tetragonal Ba2Eu2BiAsO in I4mm by HSE06 -> calculated least direct gap 0.26 eV
triclinic Lu2Cu(SO4)2(TeO3)2 in P-1 by HSE06 -> calculated least direct gap 4.38 eV, calculated band gap with spin-orbit coupling 4.37 eV
triclinic C18H15ClN2O2S in P-1 by r2SCAN+rVV10 -> calculated least direct gap 3.16 eV
C5H2F2N2O3 in P21/c by HSE06 -> calculated least direct gap 3.20 eV, calculated band gap with spin-orbit coupling 3.03 eV
trigonal HgP2 in P-3m1 by GW (G₀W₀@HSE06) -> calculated least direct gap 0.94 eV, quasiparticle weight at valence top 0.78, quasiparticle weight at conduction bottom 0.79, calculated band gap with spin-orbit coupling 0.43 eV, calculated least direct gap with spin-orbit coupling 0.91 eV
orthorhombic Rb2SeOF4 in Cmcm by HSE06 -> calculated least direct gap 6.87 eV, calculated band gap with spin-orbit coupling 6.78 eV
monoclinic K5AgCl6 in C2/m by HSE06 -> calculated least direct gap 5.01 eV, calculated band gap with spin-orbit coupling 4.92 eV
rhombohedral CsRb(BF4)2 in R-3m by HSE06 -> calculated least direct gap 10.10 eV, calculated band gap with spin-orbit coupling 10.08 eV
TlPF6 in R-3m by HSE06 -> calculated least direct gap 7.52 eV, calculated band gap with spin-orbit coupling 6.83 eV, calculated least direct gap with spin-orbit coupling 7.14 eV
triclinic NH4NiMoSe4 in P1 by HSE06 -> calculated least direct gap 1.44 eV
Li2CoSnS4 in Pc by HSE06 -> calculated least direct gap 3.23 eV, calculated band gap with spin-orbit coupling 3.02 eV; vs experiment: band gap 2.42 eV (monoclinic)
KAgTcCl6 in P-31c by HSE06 -> calculated least direct gap 2.63 eV
monoclinic Pb2SiSe4 in P2_1/c by HSE06 -> calculated least direct gap 2.21 eV, calculated band gap with spin-orbit coupling 1.94 eV, calculated least direct gap with spin-orbit coupling 1.94 eV
EuAsO3 in P21/m by HSE06 -> calculated least direct gap 0.30 eV
monoclinic NaBa3MoO6 in C2/c by HSE06 -> calculated least direct gap 1.53 eV
tetragonal Na2BaPu2O7 in I4/mmm by HSE06 -> calculated least direct gap 2.73 eV